Simulation summary

compound; space group; case; method; average volume per atom [A^3/atom]
Si2GeO6; C2; +1% uniaxial strain along [010]; SevenNet-0 (machine-learned potential); 13.8